First-principles data

| Crystal | Space group | Method | Volume [Å³ per atom] |
|---|---|---|---|
| Cu3 Fe2 | I4/mmm | HSE06 hybrid DFT | 12.5 |
| Br4 Ra1 Sr1 | R-3m | PET-MAD-S 1.6+D3(BJ) (machine-learned potential) | 36.8 |